Calculated properties

formula	symmetry	case	lab value	functional	result
cubic LAO	Pm-3m	-	a = 3.79 Å (E2_1 (perovskite type), listed as cubic, diffraction); LaAlO3 (perovskite, R-3c): density 6.532 g/cm³ (from unit-cell volume)	DFT (PBEsol)	lattice parameter a 3.774 angstrom; D_calc 6.606 g/cm3; average nearest-neighbor distance 2.043 angstrom
Hf3CoRu2B3	Amm2	-1% biaxial strain in the (100) plane	-	DFT (PBEsol)	lattice parameter a 3.219 angstrom; b-axis length 10.96 angstrom; c 6.204 angstrom; D_calc 12.58 g/cm3; average nearest-neighbor distance 2.335 angstrom; minimum distance from Hf to its nearest neighbors 2.472 angstrom